Q: What does r2SCAN+rVV10 on r2SCAN geometries give for La_i in amorphous Na₂Si₂O₅ (charge state q = +3, arithmetic mean over cells) (remark: not checked against measurements; a learned potential made the glass; a saddle is unconfirmed; a lower path may be missing)?
A: The Em for migration 10 Å away from the lowest-energy site is 3.37 eV.

Task: estimate the r2SCAN-D4//ωB97X-D3(BJ) result for the gas-phase reaction between SnCl₂ and SiHCl yielding the insertion product Sn(SiHCl₂)Cl.
Answer: ΔHr(T = 298 K) -167.9 kJ mol⁻¹

Task: estimate the HISS result for substitutional Mg on the Ti site (Mg_{Ti}) in anatase titanium(IV) oxide (N↑ − N↓ equivalent to 1 μB at q = -1 and 0 μB at q = -2) (remark: one charge is never the lowest (negative U); the carrier changes its orbital on the way; the host also self-traps holes; such barriers missed their lab check, and real ones can be far lower).
Answer: Marcus barrier for valence-band hole capture by the -2 charge state 0.00 eV

Task: estimate the r2SCAN+rVV10 result for the reaction Si-H* + SiH2Me2 → Si-SiHMe2* + H2 (ligand exchange on a hydrogen-ended surface) on hydrogen-passivated Si(100)-2×1 surface with one H bonded to each dimer Si atom (periodic cell with a 1.18 nm² cross section) (remark: its k-points omit Γ, so the gap may be too wide).
Answer: highest occupied orbital energy E_HOMO of the unreacted slab (vacuum level at zero) -5.25 eV, vacuum-referenced LUMO level of the slab prior to the reaction -3.56 eV and vacuum-aligned highest occupied eigenvalue of the slab in the final state without any gas-phase product -4.96 eV

Task: estimate the LAK + defect scattering theory result for a defect pair of an O interstitial defect and a vacant Zr site (Oᵢ–Vac_{Zr}) in Zr₄Al₃ [P6/mmm] (2e-site Zr vacancy) (remark: not checked against measurements).
Answer: average residual resistivity per at.% over crystal directions, dilute limit 51.2 μΩ cm per at.%

Task: estimate the r2SCAN on HSE06 geometries result for substitutional Fe on the Hf site (Fe_{Hf}) in zircon-type hafnium(IV) silicate (spin-3 center in the 0 charge state, symmetry close to C1) (remark: the ground state is unsure).
Answer: total iron spin population 4.25 electrons, total hafnium spin population -0.01 electrons, total oxygen spin population 1.74 electrons and total silicon spin population 0.01 electrons

Task: estimate the HSE06 on r2SCAN geometries result for an In atom (neighbours O at 2.11, 2.18, 2.20, 2.21, 2.25 and 2.64 Å; nearest metal Zn at 3.24 Å; 3.97 Å from the defect) at an O vacancy with one H 2.3 Å away (charge 0; as H on metal; the missing O was bonded to 4 In; the metals nearest to the vacant site are In at 1.9 Å, In at 2.3 Å, In at 2.6 Å, In at 2.8 Å and In at 3.5 Å) in a-In–Ga–Zn–O with cation ratio In:Ga:Zn = 2:1:1 (remark: not checked against measurements; a learned potential made the glass; this method's Ga and In couplings were 30 to 70% too small in two measured radicals; the isotropic part lacks core polarization; this form is never the stable one in HSE06).
Answer: ¹¹⁵In hyperfine tensor average (Axx + Ayy + Azz)/3 58.3 MHz, smallest-magnitude principal value of the ¹¹⁵In hyperfine tensor 57.2 MHz, second-strongest principal hyperfine coupling to the indium-115 nucleus 57.4 MHz and ¹¹⁵In A-tensor principal value (largest by absolute value) 60.3 MHz

Q: What does hybrid DFT (HSE06) give for a defect pair of substitutional C on the B site and substitutional C on the B site (C_{B}–C_{B}) in c-boron nitride (lowest formation energy configuration for each q) (remark: not checked against measurements)?
A: The formation energy change ΔE_form of the defect in charge state 0 for a -1.5% hydrostatic change in cell volume is 89 meV, the formation energy change ΔE_form of the defect in charge state 0 for a +1.5% hydrostatic change in cell volume is -92 meV, the strain-induced change in formation energy of the defect in charge state 0, most favourable orientation, (001) biaxial strain of -2% is 13 meV, the strain-induced change in formation energy of the defect in charge state 0, most favourable orientation, (001) biaxial strain of +2% is -282 meV, the formation energy at -1% strain under [110] uniaxial stress relative to the unstrained crystal, charge state 0, energetically most favourable orientation is -83 meV and the formation energy at +1% strain under [110] uniaxial stress relative to the unstrained crystal, charge state 0, energetically most favourable orientation is -100 meV.